crystal; space group; system; method; remark; result
trigonal Ba3LaFe2O9 (barium lanthanum iron oxide); P-3m1; V_Ba^× (12-fold site), 30-atom cell; HSE; -; "N(E) within ~0.4 eV of EF 0.123 states/eV per atom; spin polarization near the Fermi level 37.27 %; net μ_spin per cell 13.07 μ_B; maximum site-projected spin moment 3.100 μ_B"
tetragonal Ir-Ag-Cu compound IrAgCu6; P4/mmm; -; r2SCAN+SOC; -; N(E) within ~0.4 eV of EF 0.562 states/eV per atom
5H-CaAlSi; P-6m2; Ti substituting for Ca (site 3 of 3), 1 in 15; GGA-PBEsol; -; N(E) within ~0.4 eV of EF 0.342 states/eV per atom
hexagonal TiNiGe (titanium nickel germanide); P-62m; Zn_Ni, 16.7% Zn; TASK; doubtful: the average over energy may be far from the value at the Fermi level itself, and can even change the other way; N(E) within ~0.4 eV of EF 0.582 states/eV per atom
rhombohedral Hf2Ta2C3 (hafnium tantalum carbide); R3m; Hf_i^×, 28-atom cell; HSE; doubtful: the average over energy may be far from the value at the Fermi level itself, and can even change the other way; N(E) within ~0.4 eV of EF 0.311 states/eV per atom
rhombohedral Ca-Ni compound CaNi3; R-3m; -; GGA-PBEsol; -; "N(E) within ~0.4 eV of EF 1.108 states/eV per atom; spin polarization near the Fermi level -25.04 %; maximum site-projected spin moment 0.329 μ_B"
cubic Mg-Sc-Ni compound MgScNi4; F-43m; Zn_Ni, 1 in 16; GGA-PBEsol; -; N(E) within ~0.4 eV of EF 0.770 states/eV per atom
tetragonal Ca-Ni-Zn compound Ca2NiZn7; P-4m2; V_Zn^× (site 1 of 5), 30-atom cell; GGA-PBEsol; -; N(E) within ~0.4 eV of EF 0.445 states/eV per atom
tetragonal MgLa2Ni4Sb3 (magnesium lanthanum nickel antimonide); P-4m2; V_Sb^× (4-fold site), 30-atom cell; r²SCAN; -; N(E) within ~0.4 eV of EF 0.701 states/eV per atom
orthorhombic Y4AsTe3; Cmmm; N_i^×, 32-atom cell; HSE; -; N(E) within ~0.4 eV of EF 0.324 states/eV per atom
tetragonal Hf4ZrC5 (hafnium zirconium carbide); I4/mmm; -; GGA-PBEsol; -; N(E) within ~0.4 eV of EF 0.137 states/eV per atom
rhombohedral Ru-Ni-Cu compound Ru2Ni3Cu2; R3m; Ag_Cu (next to 6 Cu and 6 Ni), 12.5% Ag; GGA-PBEsol; -; "N(E) within ~0.4 eV of EF 1.234 states/eV per atom; spin polarization near the Fermi level -10.82 %; net μ_spin per cell 2.335 μ_B; maximum site-projected spin moment 0.346 μ_B"